Computed values

At the GW (G₀W₀@PBE) level, Al3AsSb2 in P3m1 shows a computed energy band gap of 1.10 eV. At the PET-OMat-S (machine-learned potential) level, WMoRu5Ir intermetallic in Amm2 (shear strain of +3.6% between the [100] and [001] directions) shows a strain energy of 7.956 meV/atom and a stress in shear of 5.032 GPa. At the r²SCAN level, ZrV4CN4 in R3m (pressure: 7.5 GPa) shows a volume of 9.1 Å³ per atom. According to LDA, PbZnO2 in P4mm (+2.4% uniaxial strain along [110]) (remark: doubtful: it includes the strain energy of another functional's geometry) has a strain energy of 14.69 meV/atom. According to HSE, TiCu3O4 (titanium copper oxide) in P2/m (pressure: 4.5 GPa) has a highest spin moment of any atom of 0.725 μ_B. According to PET-OMat-S (machine-learned potential), LaPrCl6 (lanthanum praseodymium chloride) in P-6 ((0001) in-plane biaxial strain of +2.4%) has a strain energy of 3.543 meV/atom and a ⟨σ_∥⟩ (tension positive) of 0.757 GPa. According to RPBE, cubic vanadium carbide (cell parameters taken from VN) has a computed energy band gap of 0.00 eV. When unstrained VC (NaCl type, Fm-3m) is measured, the band gap is 0 eV (a metal, no gap). According to r²SCAN, TaLa2AsO8 in Cm has a computed energy band gap of 2.71 eV. According to GGA-PBEsol, TaNbO5 (tantalum niobium oxide) in P2_1/m (pressure: 8 GPa) has a volume of 13.3 Å³ per atom. According to PBE+D3(BJ), Sn3S5Se in P3m1 (-3% uniaxial strain along [0001]) has a computed energy band gap of 0.86 eV. According to LDA, MnCoNi2 intermetallic in Pmmm ((001) in-plane biaxial strain of -1.6%) (remark: not the ground state) has a magnetization M of 0.73 μB/atom. At the GGA-PBEsol level, c-zirconia shows a conduction-band effective mass of 0.76 m₀.